Computed values

* V_O near the amorphous-Al2O3/SnO(001) interface, 1.1 Å into the amorphous Al2O3 from interface 1: HISS (remark: one site in one model; shallow levels aren't counted) charge state with the lowest formation energy at every Fermi level in the SnO gap 0.00 e